First-principles data

formula  space group  theory  theoretical Eg [eV]
RbLiUTe3  Cmcm  hybrid DFT (HSE06)  1.80
rubidium lithium palladium oxide Rb₂Li₁₄Pd₃O₁₄  Immm, #71  DFT (r2SCAN)  1.53
CaZn₂Br₆·6H₂O  C2/m, #12  hybrid DFT (HSE06)  5.02
Sr₃CaSb₂O₉  P2₁/c, #14  hybrid DFT (HSE06)  3.48